| Formula | Space group | Case | Method | Remark | Result |
|---|---|---|---|---|---|
| Ba2LaIrO6 | R-3 | -2.4% biaxial strain in the (0001) plane | revPBE | - | density of states within about 0.2 eV of the Fermi energy 0.367 states/eV per atom; electron spin polarization in an energy window around E_F -89.99 %; maximum local spin moment 1.151 μB |
| HfZrN | Pm | - | optB88-vdW | doubtful: it includes the strain energy of another functional's geometry | E_form -1.43 eV/atom |